Simulation summary

AgHg2AlS4 [I-42m], (100) surface, 11.5 Å film
functional: HISS
remark: doubtful: it includes the strain energy of another functional's geometry
surface formation energy: 0.40 J m-2

AgCuHgSiS4 [I-4], (100) slab, 5.5 Å film
functional: r2SCAN+D3(BJ)-ATM
EA: 4.67 eV

Pt2B [P63/mmc], Te substituting for B, 1 in 8
functional: PBEsol
density of states N(E) averaged over approximately EF ± 0.4 eV: 0.466 states/eV per atom

Ir2Zn2B [P4/mbm], neutral missing Ir atom, 40-atom cell, from the pure elements
functional: r2SCAN+SOC
formation energy: 1.52 eV

La3In2 [Immm], (010) slab, 7.4 Å film
functional: HSE06
density of states N(E) averaged over approximately EF ± 0.2 eV: 0.700 states/eV per atom

NiPt3O8 [P-3m1]
functional: BEEF-vdW
remark: doubtful: it relaxed to a cell whose proportions differ from the given one's by over 8%
calculated Eg: 0.65 eV

Pt3Ni5 [C2/m], Fe-on-Ni substitution (next to 9 Ni and 3 Pt), 1 in 15
functional: r2SCAN
cell parameter a: 11.16 Å
unit-cell edge length b: 2.656 Å
cell parameter along the c axis: 8.773 Å
average distance from the impurity site to the 12 nearest atoms: 2.570 Å
relative change in mean atomic volume: 0.228 %

ordered In0.875Al0.125P [Fmm2], Te-on-P substitution (site 4 of 4), 12.5% Te
functional: HSE06
calculated width of the largest electronic gap close to EF: 1.236 eV
calculated E_LUMO − E_HOMO: 0.000 eV

NaLi2TeF [P4/mmm]
functional: M06-HF
calculated Eg: 8.65 eV

Cu3Au-type MnNi3, Lu-on-Mn substitution, 1 in 8
functional: r2SCAN
cell parameter a: 3.577 Å
average distance from the impurity site to the 12 nearest atoms: 2.607 Å
relative change in mean atomic volume: 2.424 %

Co2MoSi3 [R3m]
functional: PBEsol
calculated width of the largest electronic gap close to EF: 0.253 eV
calculated E_LUMO − E_HOMO: 0.253 eV

NaPt3O4 [Pm-3n], Mn-on-Pt substitution, 1 in 12
functional: BEEF-vdW
ΔE_sub: -2.63 eV

BaSr3Bi2S [I4mm]
functional: PET-OMat-S (machine-learned potential)
ΔEf: -1.21 eV per atom

Co2Ag2Cu [C2/m], (001) slab, 16.6 Å film
functional: r2SCAN
density of states N(E) averaged over approximately EF ± 0.2 eV: 0.509 states/eV per atom
spin polarization P close to the Fermi level: -52.19 %
maximum site-projected spin moment: 2.045 μ_B

FrAt [Pm-3m], (110) slab, 16.5 Å film
functional: HSE06
average nearest-neighbor distance: 4.119 Å
film thickness t from the outermost nuclear positions: 13.56 Å
shortest interatomic distance: 4.086 Å

CaIr2Zn4 [I4/mmm], (101) slab, 4.1 Å film
functional: PBEsol
surface formation energy: 1.50 J m-2